According to r²SCAN on HSE06 geometries, Ge on La's site next to Y on La's site in hexagonal La2O3 in P-3m1 (charge 0, spin 1/2, about Cs symmetry, nucleus: La with 7 O at 2.38 to 2.72 Å, 3.91 Å from the atom with the most spin, mean of 2 alike) (remark: this charge is never the stable one; the isotropic part lacks core polarization) has an isotropic ¹³⁹La hyperfine coupling a of 7.41 MHz and an axial ¹³⁹La hyperfine coupling b (A∥ = a + 2b) of 1.23 MHz.